Within HISS, the O-decorated V_S near the interface between amorphous HfO2 and monolayer MoS2 (1.5 Å into the monolayer MoS2 from interface 1) (remark: one site in one model; not checked against measurements) is found to have a ΔE_rxn for passivation against O2 molecules at a mid-gap E_F of monolayer MoS2 (negative exothermic) of -4.10 eV and a passivation reaction energy (negative if exothermic) from H2O, releasing H2 (Fermi level at mid-gap of monolayer MoS2) of -1.34 eV.
the aqueous cleavage of the Al-N bond of Al(OH)2(H2O)-NH2 (a cluster model of AlN) by HCl (3 further explicit waters, etchant at 1 mol/L, its parts already together, a path on which the metal first binds the new group) was studied in PBE0-D3(BJ)/SMD//B3LYP-D4 (remark: this method missed its lab check; the metal has fewer neighbors than in many solids, so may react far more easily than its film; the metal may hold too few waters; ωB97M-V's barriers on metals are below measured ones), where its ΔG‡(25 °C, largest rise from reactants or any earlier minimum) equals 41.0 kJ mol⁻¹ and its log10 of the pseudo-first-order Eyring rate constant per bond in s⁻¹ at 25 °C and 1 mol/L preassociated etchant equals 5.6.